Simulation summary

* an O vacancy near the interface of amorphous Al2O3 on bixbyite In2O3(001), 2.4 Å into the bixbyite In2O3 from interface 1, total charge 0, reaction: the O vacancy + H2 → 2 H on its cations: r²SCAN+rVV10 (remark: one path at one site in one model; not checked against measurements) forward reaction barrier 0.40 eV
* oxygen vacancy near the a-SiO2/a-InGaZnO4 interface (model 2), 1.8 Å into the amorphous SiO2 from interface 1, total charge 0, reaction: Si-Si + NH3 → Si-NH2 + H-Si: r²SCAN (remark: one path at one site in one model; may include a change elsewhere in the stack; more than one step, with one saddle converged; not checked against measurements) forward reaction barrier 0.49 eV, reverse barrier 2.62 eV
* regular Ga-O bond near the interface of Al2O3 on GaN(0001), 0.1 Å into the amorphous Al2O3 from interface 1, the Ga face, (0001), of GaN against Al2O3, total charge 0, reaction: Ga-O + H2 → Ga-H + H-O: r²SCAN+rVV10 (remark: one path at one site in one model; not checked against measurements) forward reaction barrier 0.88 eV, reverse barrier 0.22 eV, reaction energy 0.66 eV
* Ga DB (As_2O back-bonded) near Al2O3/GaAs(001) with Ga termination, 0.8 Å into the GaAs from interface 1, the upper cation-terminated (001) face of GaAs against Al2O3, total charge 0, reaction: Ga-H + H′2 → Ga-H′ + HH′: r²SCAN+rVV10 (remark: one path at one site in one model; the start was held apart, and is no minimum; a doubtful saddle; no saddle lies above both ends; not checked against measurements) forward reaction barrier 0.00 eV
* a Si dangling bond (backed by three Si) near the interface of HfO2/SiO2 on Si(001), 0.4 Å into the Si from interface 1, the upper (001) face of Si against SiO2, total charge +1, reaction: Si-H + H on an anion → bare Si + H2: HSE (remark: one path at one site in one model; the reactants have a lower arrangement; this method missed its lab check) forward reaction barrier 1.17 eV
* Si dangling bond back-bonded to two Si and one O near the HfO2/Si(001) interface, 0.6 Å into the Si from interface 2, the lower (001) face of Si against HfO2, total charge +1, reaction: Si-H + H in a bond of the channel → bare Si + H2: r²SCAN (remark: one path at one site in one model; the same calculation in HSE06 missed its lab check) forward reaction barrier 1.05 eV, reverse barrier 0.68 eV, reaction energy 0.37 eV
* interfacial Ge dangling bond (Si₂Ge back-bonds) at SiO2 on unstrained Si0.5Ge0.5(001), 0.9 Å into the Si0.5Ge0.5 from interface 1, total charge 0, reaction: Ge• + H2O → Ge-OH + H: RPBE (remark: one path at one site in one model; the released atom ends up bonded, not free; not checked against measurements) forward reaction barrier 0.87 eV
* Si DB backed by three C atoms near the interface of SiO2 with the polar faces of 4H-SiC, interface model 2, 0.7 Å into the 4H-SiC from interface 1, the Si face, (0001), of 4H-SiC against SiO2, total charge 0, reaction: Si• + H2 → Si-H + H: r²SCAN+rVV10 (remark: one path at one site in one model; the same calculation in HSE06 missed its lab check) forward reaction barrier 0.57 eV
* oxygen vacancy (V_O) close to the interface between amorphous Al2O3 and amorphous InGa3Zn2O8, 5.2 Å into the amorphous Al2O3 from interface 1, total charge +2, reaction: H in the O vacancy + H on a nearby anion → the vacancy + H2: HISS (remark: one path at one site in one model; the H2 is bound to the site; the reactants have a lower arrangement; not checked against measurements) forward reaction barrier 1.20 eV
* an O vacancy near the interface of amorphous Al2O3 on amorphous In3GaZn2O8, 1.3 Å into the amorphous In3GaZn2O8 from interface 1, total charge +1, reaction: H in the O vacancy → the vacancy + H on a nearby anion: HISS (remark: one path at one site in one model; not checked against measurements) forward reaction barrier 1.58 eV, reverse barrier 1.10 eV, reaction energy 0.49 eV
* dangling bond on a Si atom back-bonded to three Si, near the interface between SiO2 and Si-strained Si0.75Ge0.25(001), 0.8 Å into the Si0.75Ge0.25 from interface 2, total charge 0, reaction: Si• + NH3 → Si-NH2 + H: HSE (remark: one path at one site in one model; the bonds that change differ from those named; the released atom ends up bonded, not free; not checked against measurements) forward reaction barrier 1.80 eV
* oxygen vacancy (V_O) close to the interface between amorphous HfO2 and amorphous InGaZnO4, 6.7 Å into the amorphous InGaZnO4 from interface 2, total charge +1, reaction: H in the O vacancy → the vacancy + H on a nearby anion: HISS (remark: one path at one site in one model; not checked against measurements) forward reaction barrier 1.82 eV, reverse barrier 0.99 eV, reaction energy 0.83 eV
* a regular Ge-Ge bond near the interface of GeO2 on Ge(001), 1.1 Å into the Ge from interface 1, total charge +1, reaction: Ge-H-Ge → Ge-Ge + H on a nearby anion: HISS (remark: one path at one site in one model; more than one step, with one saddle converged; not checked against measurements) forward reaction barrier 1.29 eV
* a Si dangling bond (backed by three N) near the interface of Si3N4 on the polar faces of GaN, 1.0 Å into the amorphous Si3N4 from interface 2, the N face, (000-1), of GaN against Si3N4, total charge 0, reaction: Si-H + HF → Si-F + H2: RPBE (remark: one path at one site in one model; not checked against measurements) forward reaction barrier 1.88 eV, reverse barrier 1.52 eV, reaction energy 0.37 eV
* an N dangling bond (backed by two Si) near the interface of Si4O5N2 on Si(001), 4.6 Å into the amorphous Si4O5N2 from interface 2, total charge 0, reaction: N-H → bare N + H on a nearby anion: RPBE (remark: one path at one site in one model; not checked against measurements) forward reaction barrier 2.62 eV, reverse barrier 0.51 eV, reaction energy 2.10 eV
* an As dangling bond (backed by one As, one Ga and one In) near the interface of Al2O3 on As-terminated In0.5Ga0.5As(001), 1.4 Å into the In0.5Ga0.5As from interface 2, the lower As-terminated (001) face of In0.5Ga0.5As against Al2O3, total charge 0, reaction: As-H → bare As + H in a nearby bond: HISS (remark: one path at one site in one model; the bonds that change differ from those named; the reactants have a lower arrangement; not checked against measurements) forward reaction barrier 0.82 eV, reaction energy -0.84 eV
* regular Si-N bond near the interface of nitrided SiO2 on Si(001), 1.5 Å into the amorphous SiO2 from interface 1, total charge 0, reaction: Si-N + HF → Si-F + H-N: HSE (remark: one path at one site in one model; may include a change elsewhere in the stack; more than one step, with one saddle converged; not checked against measurements) forward reaction barrier 0.68 eV, reverse barrier 1.34 eV
* a Si dangling bond (backed by one Ge, one O and one Si) near the interface of HfO2/SiO2 on Si0.75Ge0.25(001) strained to Si, 0.6 Å into the Si0.75Ge0.25 from interface 1, the upper (001) face of Si0.75Ge0.25 against SiO2, total charge 0, reaction: among the atoms of Si-Cl + H2O, a step that breaks Si-Cl and O-H and forms Si-O, Hf-Cl and O-H: HISS (remark: one path at one site in one model; a more direct path may be much lower; not checked against measurements) forward reaction barrier 1.95 eV, reverse barrier 4.14 eV
* Ga3≡N• dangling bond near the Al2O3/Al0.25Ga0.75N(0001) interface, 1.0 Å into the Al0.25Ga0.75N from interface 2, the N face, (000-1), of Al0.25Ga0.75N against Al2O3, total charge 0, reaction: N-H + H′2 → N-H′ + HH′: r²SCAN (remark: one path at one site in one model; not checked against measurements) forward reaction barrier 1.92 eV, reverse barrier 1.92 eV, reaction energy 0.00 eV
* oxygen vacancy (V_O) close to the interface between amorphous HfO2 and amorphous InGaZn4O7, 0.2 Å into the amorphous HfO2 from interface 1, total charge +2, reaction: H in the O vacancy + H on a nearby anion → the vacancy + H2: HSE (remark: one path at one site in one model; may include a change elsewhere in the stack; not checked against measurements) forward reaction barrier 1.02 eV, reverse barrier 1.20 eV, reaction energy -0.19 eV
* regular Hf–O bond near the interface between amorphous SiO2 and amorphous HfO2 on top of it, 2.1 Å into the amorphous HfO2 from interface 1, total charge 0, reaction: among the atoms of Hf-O + NH3, a step that breaks Hf-O, Hf-O, Hf-O, Hf-O, Hf-O, Hf-O, Hf-O and N-H and forms Hf-O, Hf-N, Hf-O and O-H: RPBE (remark: one path at one site in one model; a more direct path may be much lower; an end point may not be fully relaxed; more than one step, with one saddle converged; not checked against measurements) forward reaction barrier 2.55 eV, reverse barrier 0.02 eV
* oxygen vacancy (V_O) close to the interface between amorphous HfO2 and amorphous Al2O3, 0.1 Å into the amorphous Al2O3 from interface 1, total charge 0, reaction: the O vacancy + H2 → 2 H on its cations: r²SCAN+rVV10 (remark: one path at one site in one model; more than one step, with one saddle converged; a lower spin state wasn't relaxed; not checked against measurements) forward reaction barrier 0.91 eV, reverse barrier 2.08 eV
* interfacial Ge dangling bond (Si₂Ge back-bonds) at SiO2 on unstrained Si0.25Ge0.75(001), 0.9 Å into the Si0.25Ge0.75 from interface 1, total charge +1, reaction: Ge-H + H on an anion → bare Ge + H2: HSE (remark: one path at one site in one model; the reactants have a lower arrangement; this method missed its lab check) forward reaction barrier 0.32 eV, reaction energy -0.15 eV
* regular Zn–O bond near the interface between amorphous In3GaZn2O8 and amorphous HfO2 on top of it, 0.9 Å into the amorphous HfO2 from interface 1, total charge 0, reaction: among the atoms of Zn-O + HF, a step that breaks O-H and Hf-O and forms Zn-O, O-Hf and O-H: r²SCAN+rVV10 (remark: one path at one site in one model; a more direct path may be much lower; more than one step, with one saddle converged; not checked against measurements) forward reaction barrier 1.16 eV, reverse barrier 1.71 eV